At the HSE06 + transition-state theory with a kT/h prefactor level, a Si dangling bond (backed by three Si, a centre of the Pb family) near the interface of SiO2 on Si(001) (0.9 Å into the Si from interface 1, total charge 0, reaction: Si-F + H2O → Si-OH + HF) (remark: one path at one site in one model; the reactants have a lower arrangement; not checked against measurements) shows a log10 of the zero-point-corrected forward rate per second (at 125 °C) of 3.3 and a log10 of the zero-point-corrected forward rate per second (at 400 °C) of 7.5.

According to RPBE + transition-state theory with a kT/h prefactor, an O vacancy near an interface of the HfO2/SiO2/Si(110) stack (0.4 Å into the amorphous SiO2 from interface 3, the second interface of SiO2 with HfO2, total charge 0, reaction: Si-Si + H2 → Si-H + H-Si) (remark: one path at one site in one model; the reactants have a lower arrangement; not checked against measurements) has a log10 of the zero-point-corrected forward rate per second (at 125 °C) of -12.4 and a log10 of the zero-point-corrected forward rate per second (at 400 °C) of -1.8.

According to r2SCAN + transition-state theory with a kT/h prefactor, an unsaturated bond on a Ge atom bonded to three other Ge atoms, close to the interface of GeO2 on Ge(001) (1.5 Å into the Ge from interface 2, total charge 0, reaction: Ge-H + HF → Ge-F + H2) (remark: one path at one site in one model; the reactants have a lower arrangement; not checked against measurements) has a log10 of the zero-point-corrected forward rate per second (at 125 °C) of -7.1 and a log10 of the zero-point-corrected forward rate per second (at 400 °C) of 1.3.

At the HISS + transition-state theory with a kT/h prefactor level, a regular O atom near the interface of nitrided SiO2 on the polar faces of 4H-SiC (1.0 Å into the amorphous SiO2 from interface 1, the Si face, (0001), of 4H-SiC against nitrided SiO2, total charge +1, reaction: H in a bond of the channel → H on the interface's O) (remark: one path at one site in one model; not checked against measurements) shows a log10 of the zero-point-corrected forward rate per second (at 125 °C) of 4.0, a log10 of the zero-point-corrected forward rate per second (at 400 °C) of 7.9, a log10 of the zero-point-corrected reverse rate per second (at 125 °C) of -6.2 and a log10 of the zero-point-corrected reverse rate per second (at 400 °C) of 1.8.

At the HISS + transition-state theory with a kT/h prefactor level, a regular Si-O bond near the interface of monoclinic HfO2(001) on amorphous SiO2 (0.6 Å into the amorphous SiO2 from interface 1, total charge 0, reaction: Si-O + HF → Si-F + H-O) (remark: one path at one site in one model; the bonds that change differ from those named; an end point may not be fully relaxed; not checked against measurements) shows a log10 of the zero-point-corrected forward rate per second (at 125 °C) of -10.4, a log10 of the zero-point-corrected forward rate per second (at 400 °C) of -0.7, a log10 of the zero-point-corrected reverse rate per second (at 125 °C) of -0.8 and a log10 of the zero-point-corrected reverse rate per second (at 400 °C) of 5.0.

According to HSE06 + transition-state theory with a kT/h prefactor, a regular Si-Si bond near the interface of SiO2 on relaxed Si0.5Ge0.5(001) (0.7 Å into the Si0.5Ge0.5 from interface 2, total charge +1, reaction: Si-H-Si → Si-Si + H on a nearby anion) (remark: one path at one site in one model; not checked against measurements) has a log10 of the zero-point-corrected forward rate per second (at 125 °C) of -9.3 and a log10 of the zero-point-corrected forward rate per second (at 400 °C) of 0.0.

At the HISS + transition-state theory with a kT/h prefactor level, a Si dangling bond (backed by two Si and one Ge, a model of the Pb1 centre) near the interface of SiO2 on Si0.75Ge0.25(001) strained to Si (1.0 Å into the Si0.75Ge0.25 from interface 1, total charge 0, reaction: Si-H → H in one of that atom's back bonds) (remark: one path at one site in one model; the same calculation in HSE06 missed its lab check) shows a log10 of the zero-point-corrected forward rate per second (at 125 °C) of -13.7 and a log10 of the zero-point-corrected forward rate per second (at 400 °C) of -2.6.